DFT results

Crystal  Case  Method  Remark  Transition-state Bader charge of the reacting Ru atom [e]  Transition-state Bader charge of the reacting N atom [e]  Transition-state Bader charge of the reacting Hf atom [e]  Transition-state Bader charge of the reacting O atom [e]
clean (0001) facet of Ru  reaction [C5H14NSi]* + Hf(OiPr)4 → OiPr* + [C5H14NSi]Hf(OiPr)3* (Hf(OiPr)4 = tetraisopropoxohafnium) at a full inhibitor layer of (dimethylamino)trimethylsilane (bound by SiMe3(NMe2) → SiC5H14N* + ½ H2; 1.9 per nm²), simulation cell cross-section 1.57 nm²  r2SCAN+rVV10  an unconfirmed saddle  0.16  -1.48  2.59  -1.18